- Pt5Pd3B4 (Cm, No. 8): r2SCAN+SOC mean atomic volume 13 Å3/atom
- Y3IrNi2 (P4/mmm): DFT-PBEsol mean atomic volume 19 Å3/atom
- AgLi2AsS4 (I-42m, No. 121): DFT-PBEsol mean atomic volume 20 Å3/atom
- AgCsAsCl6 (C2, No. 5): r2SCAN+SOC mean atomic volume 34 Å3/atom
- AuBaGe3 (I4mm, No. 107): MACE-MPA-0 (machine-learned potential) mean atomic volume 24 Å3/atom
- ZnHg3STe3 (R3m, No. 160): DFT-r2SCAN mean atomic volume 31 Å3/atom
- GaAl2N3 (P4/nmm), at 10 GPa: PET-OMAD-S (machine-learned potential) mean atomic volume 8 Å3/atom
- AlCaSr (P4/nmm, No. 129): AM05 mean atomic volume 35 Å3/atom
- layered perovskite TiLaNaO4: DFT-r2SCAN mean atomic volume 13 Å3/atom
- SnBaLi2Te2Se2 (Fmm2, No. 42): DFT-PBEsol mean atomic volume 29 Å3/atom
- Au2RhSc (P4/mmm, No. 123), -1.5% uniaxial deformation along [110]: MS2 mean atomic volume 16 Å3/atom
- V6ZnAu (Pm-3): DFT-PBEsol mean atomic volume 13 Å3/atom